Computed values

formula & case & theory & remark & shortest d(Ta–N) [Å] & change in bond vectors far from the dopant atoms (mean) [Å] \\
\hline
free-standing rutile (P42/mnm) TiO$_2$(110) slab with 6 cation layers & 2 × 1 lateral supercell, no passivation, Ta_Ti ×1 and N_O ×1 per 38 Å² cell, dopants in the mid-slab layers & r²SCAN+rVV10 & not checked against measurements & 2.01 & 0.01 \\